DFT results

We ran DFT-r2SCAN on V3SiC (Cmcm, No. 63) and found that its compression modulus is 230 GPa.